Calculated properties

According to r2SCAN, RbAg2PSeS3 in Cm has an electron density-of-states effective mass of 0.25 m0, an effective density of states in the conduction band at room temperature of 3e+18 cm^-3, an energy distance from the lowest conduction band to the next of 1.79 eV, an effective mass of a hole (m*h) of 0.63 m0, a hole density-of-states effective mass of 0.61 m0 and an effective valence band density of states (300 K) of 1.2e+19 cm^-3.
According to r2SCAN+U, Fe2Cr(PO4)3 in R-3c has an electron density-of-states effective mass of 12 m0, an effective density of states in the conduction band at room temperature of 1e+21 cm^-3, an E(next same-spin CB) − E(lowest CB) of 0.00 eV, an effective mass of a hole (m*h) of 7.0 m0, a hole density-of-states effective mass of 12 m0 and an effective valence band density of states (300 K) of 1.1e+21 cm^-3.
According to r2SCAN, BaLa2F8 in P4/mmm has an electron density-of-states effective mass of 5.3 m0, an effective density of states in the conduction band at room temperature of 3e+20 cm^-3, an energy distance from the lowest conduction band to the next of 0.03 eV, an effective mass of a hole (m*h) of 4.1 m0, a hole density-of-states effective mass of 5.4 m0 and an effective valence band density of states (300 K) of 3.1e+20 cm^-3.
According to r2SCAN, KAu(SO4)2 in P-1 has an electron density-of-states effective mass of 16 m0, an effective density of states in the conduction band at room temperature of 1.6e+21 cm^-3, an energy distance from the lowest conduction band to the next of 3.24 eV, an effective mass of a hole (m*h) of 3.4 m0, a hole density-of-states effective mass of 3.9 m0 and an effective valence band density of states (300 K) of 1.9e+20 cm^-3.
At the r2SCAN level, K2SrTiO4 in Pmn21 shows an electron density-of-states effective mass of 0.64 m0, an effective density of states in the conduction band at room temperature of 1.3e+19 cm^-3, an energy distance from the lowest conduction band to the next of 1.26 eV, an effective mass of a hole (m*h) of 17 m0, a hole density-of-states effective mass of 18 m0 and an effective valence band density of states (300 K) of 1.8e+21 cm^-3.
According to r2SCAN, PdTiTeO6 in P-31c has an electron density-of-states effective mass of 21 m0, an effective density of states in the conduction band at room temperature of 2.5e+21 cm^-3, an E(next same-spin CB) − E(lowest CB) of 0.06 eV, an effective mass of a hole (m*h) of 5.2 m0, a hole density-of-states effective mass of 8.0 m0 and an effective valence band density of states (300 K) of 5.6e+20 cm^-3.
At the r2SCAN level, K2Ca4USi4O16 in P-1 shows an electron density-of-states effective mass of 32 m0, an effective density of states in the conduction band at room temperature of 4.5e+21 cm^-3, an energy distance from the lowest conduction band to the next of 0.37 eV, an effective mass of a hole (m*h) of 2.3 m0, a hole density-of-states effective mass of 3.3 m0 and an effective valence band density of states (300 K) of 1.5e+20 cm^-3.
At the r2SCAN+rVV10 level, C15H15N3S in P-1 shows an electron density-of-states effective mass of 3.8 m0, an effective density of states in the conduction band at room temperature of 1.9e+20 cm^-3, an energy distance from the lowest conduction band to the next of 0.01 eV, an effective mass of a hole (m*h) of 9.8 m0, a hole density-of-states effective mass of 9.0 m0 and an effective valence band density of states (300 K) of 6.8e+20 cm^-3.
At the r2SCAN+rVV10 level, C9H15N3O in P-1 shows an electron density-of-states effective mass of 4.7 m0, an effective density of states in the conduction band at room temperature of 2.5e+20 cm^-3, an energy distance from the lowest conduction band to the next of 0.16 eV, an effective mass of a hole (m*h) of 6.8 m0, a hole density-of-states effective mass of 8.0 m0 and an effective valence band density of states (300 K) of 5.7e+20 cm^-3.
At the r2SCAN level, SrTiO3 in P21/m shows an electron density-of-states effective mass of 6.4 m0, an effective density of states in the conduction band at room temperature of 4e+20 cm^-3, an energy distance from the lowest conduction band to the next of 0.11 eV, an effective mass of a hole (m*h) of 2.6 m0, a hole density-of-states effective mass of 5.7 m0 and an effective valence band density of states (300 K) of 3.4e+20 cm^-3.
According to r2SCAN, Gd6IrO12 in R-3 has an electron density-of-states effective mass of 11 m0, an effective density of states in the conduction band at room temperature of 9.1e+20 cm^-3, an E(next same-spin CB) − E(lowest CB) of 0.01 eV, an effective mass of a hole (m*h) of 4.7 m0, a hole density-of-states effective mass of 12 m0 and an effective valence band density of states (300 K) of 1e+21 cm^-3.
At the r2SCAN level, yttrium oxytelluride (Y2O2Te) in Fddd shows an electron density-of-states effective mass of 0.82 m0, an effective density of states in the conduction band at room temperature of 1.9e+19 cm^-3, an energy distance from the lowest conduction band to the next of 0.78 eV, an effective mass of a hole (m*h) of 0.73 m0, a hole density-of-states effective mass of 0.87 m0 and an effective valence band density of states (300 K) of 2e+19 cm^-3.
According to r2SCAN, Cs2GeP4O13 in P-1 has an electron density-of-states effective mass of 0.80 m0, an effective density of states in the conduction band at room temperature of 1.8e+19 cm^-3, an energy distance from the lowest conduction band to the next of 0.06 eV, an effective mass of a hole (m*h) of 40 m0, a hole density-of-states effective mass of 15 m0 and an effective valence band density of states (300 K) of 1.5e+21 cm^-3.
At the r2SCAN+rVV10 level, WMoS4 in P-3m1 shows an electron density-of-states effective mass of 2.8 m0, an effective density of states in the conduction band at room temperature of 1.2e+20 cm^-3, an energy distance from the lowest conduction band to the next of 0.00 eV, an effective mass of a hole (m*h) of 0.91 m0, a hole density-of-states effective mass of 0.81 m0 and an effective valence band density of states (300 K) of 1.8e+19 cm^-3.
At the r2SCAN level, Na5LuMo4O16 in I41/a shows an electron density-of-states effective mass of 4.0 m0, an effective density of states in the conduction band at room temperature of 2e+20 cm^-3, an energy distance from the lowest conduction band to the next of 0.06 eV, an effective mass of a hole (m*h) of 13 m0, a hole density-of-states effective mass of 12 m0 and an effective valence band density of states (300 K) of 1.1e+21 cm^-3.
According to r2SCAN, barium carbonate (BaCO3) in R3m has an electron density-of-states effective mass of 1.7 m0, an effective density of states in the conduction band at room temperature of 5.4e+19 cm^-3, an energy distance from the lowest conduction band to the next of 0.40 eV, an effective mass of a hole (m*h) of 2.8 m0, a hole density-of-states effective mass of 3.3 m0 and an effective valence band density of states (300 K) of 1.5e+20 cm^-3.
According to r2SCAN+rVV10, K2Ag2PuTe4 in C2/m has an electron density-of-states effective mass of 6.0 m0, an effective density of states in the conduction band at room temperature of 3.7e+20 cm^-3, an E(next same-spin CB) − E(lowest CB) of 0.01 eV, an effective mass of a hole (m*h) of 0.99 m0, a hole density-of-states effective mass of 1.4 m0 and an effective valence band density of states (300 K) of 4.3e+19 cm^-3.
According to r2SCAN, GaCmTeO6 in P-31c has an electron density-of-states effective mass of 0.44 m0, an effective density of states in the conduction band at room temperature of 7.3e+18 cm^-3, an E(next same-spin CB) − E(lowest CB) of 0.75 eV, an effective mass of a hole (m*h) of 11 m0, a hole density-of-states effective mass of 16 m0 and an effective valence band density of states (300 K) of 1.7e+21 cm^-3.
At the r2SCAN+rVV10 level, C13H11ClN2O2 in P-1 shows an electron density-of-states effective mass of 10 m0, an effective density of states in the conduction band at room temperature of 7.9e+20 cm^-3, an energy distance from the lowest conduction band to the next of 0.02 eV, an effective mass of a hole (m*h) of 2.3 m0, a hole density-of-states effective mass of 3.7 m0 and an effective valence band density of states (300 K) of 1.8e+20 cm^-3.
At the r2SCAN level, Rb2Cd(SeO3)2 in R-3m shows an electron density-of-states effective mass of 0.78 m0, an effective density of states in the conduction band at room temperature of 1.7e+19 cm^-3, an energy distance from the lowest conduction band to the next of 0.65 eV, an effective mass of a hole (m*h) of 12 m0, a hole density-of-states effective mass of 19 m0 and an effective valence band density of states (300 K) of 2.1e+21 cm^-3.
At the r2SCAN level, YbBiO2I in P21/m shows an electron density-of-states effective mass of 3.6 m0, an effective density of states in the conduction band at room temperature of 1.7e+20 cm^-3, an energy distance from the lowest conduction band to the next of 0.26 eV and an energy separation between the two highest valence bands of 0.00 eV.
According to r2SCAN, LiHf2N3 in Cmcm has an electron density-of-states effective mass of 0.40 m0, an effective density of states in the conduction band at room temperature of 6.3e+18 cm^-3, an energy distance from the lowest conduction band to the next of 1.51 eV, an effective mass of a hole (m*h) of 0.39 m0, a hole density-of-states effective mass of 1.0 m0 and an effective valence band density of states (300 K) of 2.5e+19 cm^-3.
At the r2SCAN level, CuHgF4 in I4/mcm shows an electron density-of-states effective mass of 0.46 m0, an effective density of states in the conduction band at room temperature of 7.9e+18 cm^-3, an E(next same-spin CB) − E(lowest CB) of 0.47 eV, an effective mass of a hole (m*h) of 49 m0, a hole density-of-states effective mass of 22 m0 and an effective valence band density of states (300 K) of 2.5e+21 cm^-3.
According to r2SCAN+rVV10, C22H4F8O2 in P-1 has an electron density-of-states effective mass of 3.4 m0, an effective density of states in the conduction band at room temperature of 1.6e+20 cm^-3, an energy distance from the lowest conduction band to the next of 0.50 eV, an effective mass of a hole (m*h) of 9.8 m0, a hole density-of-states effective mass of 7.9 m0 and an effective valence band density of states (300 K) of 5.6e+20 cm^-3.